According to GGA-PBEsol, strontium oxide [P63/mmc, no. 194] (+2% biaxial strain in the (11-20) plane, other dimensions held) has an average electron effective mass of 0.32 m_e. In the lab, unstrained SrO (Fm-3m) shows an electron mass of 0.77 m_e (polaron, Hall mobility).